Calculated properties

We ran derived from HSE06 under pressure (with r²SCAN's cells and pressures) on KNa2Au3As2 in R-3m and found that its abs(∂E$_{g}$/∂ln V) (HSE06) is 4.70 eV.